Calculated properties

| crystal | symmetry | method | result |
|---|---|---|---|
| KCaGd3Y2O5Cl6 | P31m | DFT (r2SCAN) | theoretical density 4.01 g/cm3; energy relative to competing phases 37 meV atom⁻¹; cohesive energy of the solid 5.60 eV/atom |
| Fe13Si2(10-1) slab | P-1 | DFT (r2SCAN) | surface energy σ 2.5 J/m² |
| Mg19C3N7S2I | P63/mmc | DFT (r2SCAN) | net magnetization 0.0 μ_B/atom |
| LaNdCo2 | R3m | DFT (r2SCAN) | cell volume per atom 26 Å³/atom |
| K4LiBi11Fe12O38 | F-43m | r2SCAN+rVV10 | cell volume per atom 14 Å³/atom |
| NaAlGe | Pnma | HSEsol | net magnetization 0.0 μ_B/atom |
| Cd2AuSbS4 | P-3m1 | DFT (r2SCAN) | cell volume per atom 26 Å³/atom |
| ZrTi2NbVN5 | R3m | DFT (r2SCAN) | net magnetization 0.0 μ_B/atom |
| Ni4AlPSe4 | P-42c | r2SCAN+rVV10 | theoretical density 4.97 g/cm3; energy relative to competing phases 285 meV atom⁻¹; cohesive energy of the solid 4.06 eV/atom |
| Cu2O3 | R-3c | r2SCAN+U | bulk elastic modulus 204 GPa |
| Mn2Rh2S5 | P3m1 | r2SCAN+rVV10 | largest local moment 4.21 μ_B; saturation magnetic polarisation J_s 0.00 T; E(lowest non-FM order) − E(FM) -112 meV per magnetic atom |
| Er2MoO5 | P4/m | DFT (r2SCAN) | G-modulus 71 GPa; E-modulus 186 GPa |